Computed values

According to the study of a defect in HSE06 (with r²SCAN's lattice and size correction), Zr<sub>La</sub> in pyrochlore La<sub>2</sub>Hf<sub>2</sub>O<sub>7</sub> has a HSE06 depth of the Zr donor level below the CBM of 0.96 eV, a defect acceptor charge transition level (CTL) relative to E<sub>V</sub> from the HSE06 hybrid functional of 5.10 eV and a HSE06 depth of the defect's deepest level from the nearer band edge of 0.96 eV.
At the the study of a defect in HSE06 (with r²SCAN+rVV10's lattice and size correction) level, Zr on Al's site in Al5Sb3Te3 (I212121) shows a HSE06 depth of the Zr donor level below the CBM of 1.03 eV and a HSE06 depth of the defect's deepest level from the nearer band edge of 0.79 eV.